Simulation summary

At the r2SCAN + Boltzmann transport with a constant mean free path level, half-Heusler MgPdSb [F4̄3m] (at the r2SCAN equilibrium geometry) (remark: this method missed its lab check) shows a 295 K ordinary Hall coeff. (low field, − for electrons, + for holes) of 2.37 ×10⁻¹⁰ m³/C.

According to PW6B95-D3(BJ)//ωB97X-D3(BJ), the gas-phase reaction Ru(C2H5)Cp(CO) + Si(OH)(CH3)(OSiH3)2 → RuH(OSi(CH3)(OSiH3)2)(C2H5)Cp(CO) (second reactant: a molecular model of a silanol beside a methyl; surface modeled: a low-k organosilicate) (remark: not checked against measurements; a species has a lower, rearranged form) has a 298 K reaction enthalpy of 24.7 kJ/mol.

According to ωB97M-V//ωB97X-D3(BJ), the gas-phase dissociative ionization e⁻ + TaCl3(OMe) → TaCl2(OMe) + Cl⁺ + 2 e⁻ (remark: not checked against measurements; spin-contaminated) has a thermochemical threshold Eth(0 K) of 17.20 eV.

At the HSE06 (relaxed in HSE06) level, the N-for-O substitution in amorphous Ga-Zn oxide with 5 Ga to every 1 Zn (in place of an O atom that had three Ga nearest neighbors at 1.86, 1.89 and 1.98 Å) (remark: a learned potential made the glass; not checked against measurements, and a related check on crystals missed; one site in one model; may include the glass's own relaxation) shows an effective correlation energy U_eff of 0.28 eV.

According to PBEsol ΔSCF on r2SCAN geometries, an yttrium substitutional on zirconium (YZr) in baddeleyite (zirconium(IV) oxide) (charge -1, atom: Zr with 7 O at 2.00 to 2.28 Å, 4.0 Å from the defect) (remark: such values missed their lab check, which had only other elements) has a Zr 3d binding energy shift with respect to the pristine bulk of -0.26 eV.

At the RPBE level, Si substituting for Mo at the coincidence interface of tetragonal MoSi2(110) with Ti-terminated TiN(111) (one antisite atom per 0.71 nm², matched at 4:9 surface cells, rotated by 0.1°, TiN strained by 0.9% and 0.6%) (remark: not checked against measurements; an idealized interface, with no sites tried inside the TiN) shows a solute binding energy at the most stable site relative to a substitutional site in bulk MoSi₂, negative if bound of -3.72 eV.

According to r2SCAN+rVV10, the reaction GeH4 → GeH3* + H* (dissociative adsorption) on bare Ru(0001) facet (1.01 nm² slab cell) (remark: other bonds change too) has a ΔE_ZPE of the product state, referenced to the separated reactants of -0.09 eV.

At the r2SCAN+rVV10//rev-vdW-DF2 level, the decomposition of surface-bound CH₃CH₂OH to surface-bound CH₃CHOH and H on Mo(110) with 10.7 coadsorbed F atoms per nm² (simulation cell of 1.12 nm² in the surface plane) (remark: not checked against measurements; the layer rearranges into a higher form than its reference, and a lower one may exist; the layer has a lower arrangement that the search missed) shows a ΔE_rxn (species adsorbed separately) of 0.06 eV.

At the HSE06 level, a vacancy of C next to a vacancy of C in 3C-SiC [F-43m] (3C polytype, charge +1, spin 1/2, about Cs symmetry, nucleus: Si with 3 C at 1.87 to 1.91 Å and 1 Si at 2.63 Å, with the most spin, mean of 2 alike) (remark: the isotropic part lacks core polarization) shows a ²⁹Si isotropic hf coupling (Axx + Ayy + Azz)/3 of -221 MHz and a ²⁹Si dipolar hyperfine coupling T (A∥ = a_iso + 2T) of -29.9 MHz.

At the r2SCAN level, one impact of a neutral 15 eV He atom on bare W(100) (incident along the normal, on a line that passes 1.18 Å from W at the top and 1.37 Å from W 1.5 Å below the top, slab at 0 K) (remark: not checked against measurements; one trajectory, not a mean) shows a lasting energy change (of the relaxed slab holding the He and whatever left it, at rest, over the untouched slab and the free projectile) of 5.54 eV.

According to optB86b-vdW on r2SCAN geometries, Ag migration by the interstitial mechanism in MoSi2 [I4/mmm] (remark: not checked against measurements; may not be converged with the cell's size) has a highest saddle-point energy along the Ag diffusion path relative to bulk Ag of 8.67 eV.

According to PBE0-D3(BJ)//ωB97X-D3(BJ), gaseous PtF5⁺ (triplet, cation of: platinum pentafluoride) has a change in electronic energy from triplet to quintet of 0.57 eV.

According to r2SCAN+rVV10, polar orthorhombic (Pca21) ZrO2 with Ca on 3.12% of the cation sites and compensating vacancies on 1.56% of the O sites ((111) film at -1% biaxial strain, one quasi-random Zr31CaO63 cell) has an average QTAIM atomic charge of Ca of 1.58 e, an average QTAIM atomic charge of Zr of 2.69 e and an average QTAIM atomic charge of O of -1.35 e.

At the ωB97M-V/SMD//B3LYP-D4 level, the conversion of Ga(OH)₂(OGa(OH)₂(H₂O))(H₂O) into GaCl(OH)₂(H₂O) and Ga(OH)₃(H₂O) by reaction with HCl in water (undissociated solutes at 1 mol L⁻¹ in pure water, no explicit solvent molecules) (remark: checked against only a few measurements) shows a free-energy change ΔG from reactants to products at 25 °C of -27.5 kJ/mol and an electronic energy change of the reaction of -21.0 kJ/mol.

At the r2SCAN+rVV10 level, the reaction Si-F + NH3 → Si-NH2 + HF of one molecule with one Si-F bond in amorphous Si₃₆F₈O₆₈ representing fluorosilicate glass (SiOF) with 7 at.% F (at one 1.58 Å bond picked as typical, with the attacked Si bonded to F at 1.58, O at 1.60, O at 1.61 and O at 1.61 Å, and the leaving F to 1 Si, in the product) (remark: the glass is a bond-switching model) shows a distance between the attacked Si and the N of the molecule of 1.68 angstrom.

At the r2SCAN level, an O atom (bonded to 1 In and 3 Zn; 3.48 Å from the defect) at an O vacancy (charge +2; the missing O was bonded to 2 In and 2 Zn; nearest metals In at 2.5 Å, Zn at 2.6 Å, Zn at 2.6 Å, Zn at 2.6 Å and In at 2.7 Å) in amorphous InGaZnO_x (In/Ga/Zn molar ratio 5/1/6) (remark: such values missed their lab check; a learned potential made the glass) shows a ¹⁷O C_Q of 1.13 MHz and an EFG asymmetry parameter η of 0.22.